Computed values

Pd3H2 in No. 167, spin-orbit: if heavy by isotropic Eliashberg theory in r2SCAN → isotropic Migdal–Eliashberg critical temperature 0.5 K
Ta8O in I4/mmm, (112) surface by r2SCAN → workfunction 4.04 eV